Computed values

Task: estimate the PBE0-D3(BJ)//ωB97X-D3(BJ) result for the reactant complex of the gas-phase abstraction Ru(C2H5)Cp(CO)2 + OH → Ru(C2H4)Cp(CO)2 + H2O (total electron spin 1/2) (remark: not checked against measurements).
Answer: enthalpy at 298 K relative to the separated reactants -12.1 kJ/mol

Q: What does r²SCAN+rVV10 give for the reaction Hf(C2H5)* + 3 F* → Hf vacancy + HfF3(C2H5)(g) at a top Hf atom (originally bonded to 5 F and 1 O) on amorphous-phase HfO2, θ(F) = 6.7 nm⁻² (1.19 nm² supercell) (remark: not checked against measurements; one patch of a glass that a learned potential made; the surface is metastable, as it has a lower form)?
A: The desorption energy of the etch product is 4.30 eV.

Task: estimate the B2GP-PLYP-D3(BJ)//ωB97X-D3(BJ) result for gaseous VCp2 (name: bis(cyclopentadienyl)vanadium) (remark: this method's mean absolute error is over its lab check's limit).
Answer: adiabatic ionization energy 6.54 eV

Q: What does optB88-vdW//rev-vdW-DF2 give for SiClN(CH3)2 adsorbed on Ni/Si-terminated NiSi(010) (axes b < a < c) (remark: the same calculation in rev-vdW-DF2 missed its lab check)?
A: The formation energy (against CH4(g), NH3(g), SiH4(g), HCl(g) and H2(g)) is -1.32 eV.

Task: estimate the a collision-limit estimate on ωB97M(2)//PBE0-D3(BJ) result for the gas-phase reaction SiF3(NMe2) → SiF3 + NMe2 (remark: not checked against measurements).
Answer: log10 of an upper bound on the high-pressure rate constant in s⁻¹ (200 °C) -29.7, log10 of an upper bound on the high-pressure rate constant in s⁻¹ (300 °C) -21.2 and log10 of an upper bound on the high-pressure rate constant in s⁻¹ (400 °C) -15.2

Q: What does LAK on r²SCAN geometries give for a Ga atom (neighbours O at 1.87, 1.90, 1.91 and 1.94 Å; nearest metal Ga at 2.69 Å; 1.67 Å from the defect) at an O vacancy (charge +1; the missing O was bonded to 2 Ga; nearest metals Ga at 1.7 Å, Ga at 1.9 Å, Ga at 3.0 Å, Ga at 3.5 Å and Ga at 3.6 Å) in non-crystalline Ga2O3 (remark: not checked against measurements; a learned potential made the glass; the isotropic part lacks core polarization; this form is never the stable one in HSE06)?
A: The isotropic ⁶⁹Ga hyperfine coupling is 112 MHz, the principal ⁶⁹Ga hyperfine value (smallest in size) is 95.0 MHz, the principal ⁶⁹Ga hyperfine value (middle in size) is 97.0 MHz and the principal ⁶⁹Ga hyperfine value (largest in size) is 144 MHz.

Q: What does r²SCAN+rVV10 give for ZnO:Mg (layered hexagonal, planarity enforced, 25% of cation sites, adjacent (0001) planes filled sequentially) (fully relaxed Zn36Mg12O48 supercell)?
A: The effective coordination number of Mg is 4.8, the mean bond length of Mg is 2.030 Å, the effective coordination number of Zn is 4.6, the mean bond length of Zn is 2.035 Å, the effective coordination number of O is 4.7 and the mean bond length of O is 2.034 Å.

Task: estimate the scalar-relativistic MP2 result for the fluorine–zirconium neutral-atom pair in isolation (lowest electronic state found, relative to the separated-atom limit) (remark: not checked against measurements).
Answer: interaction energy (1.3 Å apart) 5.045 eV, interaction energy (1.4 Å apart) -0.214 eV, interaction energy (1.5 Å apart) -3.444 eV and interaction energy (1.6 Å apart) -5.284 eV

Task: estimate the LC-ωPBE-D3(BJ)/SMD//B3LYP-D4 result for the H3PO4-assisted Si-O hydrolysis step in aqueous etching of SiO2 (modeled by the SiF3-OSi(OH)3 cluster) (1 M etchant, 3 more waters treated explicitly, associative channel) (remark: this method missed its lab check; no saddle was found, so a constrained structure stands in for it).
Answer: Gibbs energy of the first transition state relative to the separated reactants (Si-O forms, 25 °C) 19.7 kJ/mol

Q: What does r2SCAN give for N_O in amorphous In-Ga-Zn-O (In:Ga:Zn = 2:3:1) (3-fold O site, pre-defect distances 1.81/1.87 Å to Ga and 2.25 Å to In) (remark: a learned potential made the glass; not checked against measurements, and a related check on crystals missed; a single hole may be bound too weakly; one site in one model)?
A: The transition level below conduction band (+1/0) is 0.90 eV, the transition level below conduction band (0/-1) is 1.13 eV, the transition level above valence band (+1/0) is 0.59 eV and the transition level above valence band (0/-1) is 0.36 eV.

Q: What does r2SCAN give for a Ga atom (with a share of the trapped electrons; neighbours O at 1.85, 1.88 and 1.90 Å; nearest metal In at 2.64 Å; 1.59 Å from the defect) at an O vacancy (charge 0; the missing O was bonded to 1 In, 1 Ga and 1 Zn; nearest metals In at 1.4 Å, Ga at 1.6 Å, Zn at 2.3 Å, Zn at 2.8 Å and Zn at 3.0 Å) in non-crystalline InGaZnO4 (remark: not checked against measurements; a learned potential made the glass; with the core hole its sign may differ)?
A: The initial-state Ga 1s binding-energy shift (relative to its element's mean in the defect-free film) is 0.18 eV and the initial-state Ga 1s binding-energy shift (relative to the same atom without the defect) is 0.38 eV.

Q: What does RPBE on r²SCAN+rVV10 geometries give for one Fe atom on substrate-free graphene with a hexagonal six-atom vacancy whose 6 undercoordinated edge atoms are exchanged for N (remark: the same calculation in r2SCAN+rVV10 missed its lab check)?
A: The binding energy (at its deepest site, against the free atom, positive if bound) is 3.75 eV and the energy relative to an adatom on the pristine sheet (at its deepest site) is -3.77 eV.

Task: estimate the r²SCAN+rVV10 result for atomic H adsorbed on hydroxylated MgO(111), with 13.1 bridging OH per nm² (surface coverage 1.09 /nm²) (remark: not checked against measurements; the program warned about an electronic state; a self-trapped state could be lower; the gap nearly closes, so it's sensitive to the cell and method).
Answer: adsorption energy (negative if bound) -0.37 eV and adsorption energy (against half a free H2 molecule) 1.96 eV

Task: estimate the r²SCAN + T-matrix and Boltzmann transport result for a rhenium substitutional on gallium (Re_Ga) in zincblende AsGa (neutral point defects, number density 1·10²⁰ cm⁻³) (remark: this method missed its lab check).
Answer: mean phonon-defect scattering rate from the mass change alone (0.5 THz) 0.034 ns⁻¹, mean phonon-defect scattering rate from the mass change alone (1 THz) 0.90 ns⁻¹, mean phonon-defect scattering rate from the mass change alone (1.5 THz) 17 ns⁻¹, mean phonon-defect scattering rate from the mass change alone (2 THz) 61 ns⁻¹, mean phonon-defect scattering rate from the mass change alone (3 THz) 23 ns⁻¹ and mean phonon-defect scattering rate from the mass change alone (4 THz) 8.2 ns⁻¹

Q: What does rev-vdW-DF2 give for vacancy–impurity complex O_B–V_N in 2D h-BN (free-standing monolayer) (remark: the same atoms are lower as another defect; not checked against measurements)?
A: The formation energy when neutral (from O2 gas, α-B and N2 gas) is 8.98 eV.

Q: What does harmonic transition-state theory on RPBE//rev-vdW-DF2 give for the reaction Al(iPr-amd)(C2H5)* → Al(C2H5)* + iPr-amd* on Al-terminated θ-CuAl2(001) (iPr-amd: N,N'-diisopropylacetamidinate) (remark: DFT didn't follow the whole path)?
A: The log10 of the forward rate constant in s⁻¹ (200 °C) is 4.3, the log10 of the forward rate constant in s⁻¹ (300 °C) is 6.0, the log10 of the forward rate constant in s⁻¹ (400 °C) is 7.2 and the log10 of the backward rate constant in s⁻¹ (300 °C, per site at unit coverages) is 0.3.